Calculated properties

Task: estimate the r2SCAN shifted to the HSE06 gap+SOC result for Be1 Bi2 Fr4 (space group R-3m).
Answer: calculated optical absorption onset relative to E_g 0.76 eV, photon energy at which the direct absorption coefficient reaches 10 μm⁻¹ 1.71 eV, linear absorption coefficient (direct transitions, 589 nm) 14 per μm and photovoltaic efficiency limit of a 0.5 μm film from direct optical transitions 9.8 %

Q: What does r2SCAN+U give for Ba4 Ce1 O12 V3 (space group Im-3m)?
A: The site-averaged V spin moment (incl. induced contributions) is 1 μB.

Task: estimate the r2SCAN+rVV10 result for Pd2 Sb4 Sr3 (space group C2/m).
Answer: Drude plasma frequency 2.62 eV, root-mean-square Fermi velocity 4.58 ×10⁵ m/s, figure of merit ρ_0λ 36.1 ×10⁻¹⁶ Ω m², smallest principal plasma frequency 1.53 eV, ω_p,max 3.37 eV and electrical resistivity times electron mean free path (ρ·λ) for transport along the best axis 25.1 ×10⁻¹⁶ Ω m²

Q: What does r2SCAN shifted to the HSE06 gap give for Cr1 Cu1 Se4 Sn1 (space group Imma)?
A: The calculated optical absorption onset relative to E_g is 0.12 eV, the photon energy at which the direct absorption coefficient reaches 10 μm⁻¹ is 1.76 eV, the linear absorption coefficient (direct transitions, 589 nm) is 23 per μm and the photovoltaic efficiency limit of a 0.5 μm film from direct optical transitions is 16.0 %.

Q: What does r2SCAN+U+rVV10 give for Cl4 Mn1 Na1 (space group C2/c)?
A: The energy above hull (E_hull) is 7 meV/atom and the mass per unit volume is 2.59 g cm⁻³.

Task: estimate the r²SCAN result for Ga1 Ru1 V6 (space group Pm-3).
Answer: B_0 212 GPa

Task: estimate the r2SCAN+U result for SrNiO3 (space group Pm-3m).
Answer: net magnetic moment μ 0.00 μB/atom

Q: What does r2SCAN+SOC give for Cs2 F4 O1 Po1 (space group Cmcm)?
A: The spin-orbit-induced spin splitting in the valence band is 0.00 meV, the valence-band spin-splitting constant is 0.00 eV Å, the CB spin splitting is 0.00 meV and the SOC-induced spin-splitting parameter α (conduction band) is 0.00 eV Å.

Q: What does r²SCAN give for Ca3 Zn2 (space group P42/mnm)?
A: The first-neighbor distance r(Zn–Zn) is 2.74 angstrom and the nearest-neighbour bond length d(Ca–Zn) is 3.13 angstrom.

Task: estimate the r²SCAN result for Al2 Ge1 Mg1 O6 (space group C2/c).
Answer: calculated VBM–CBM gap 3.55 eV

Task: estimate the r²SCAN result for La6Ir3Te (space group P21/m).
Answer: electronic density of states N(E_F) with SO coupling 0.63 per eV per atom

Q: What does r²SCAN give for Ba2 Ir3 O12 Sb1 (space group C2)?
A: The spacing between the uppermost valence band and the next one of like spin is 0.00 eV.